{"formula": "trigonal Be₄Hg₂Se₃Te₃", "sg": "#156", "xc": "HSE06", "computed smallest direct gap [eV]": 0.603, "hole mass (harmonic mean over directions) [m_e]": 0.335}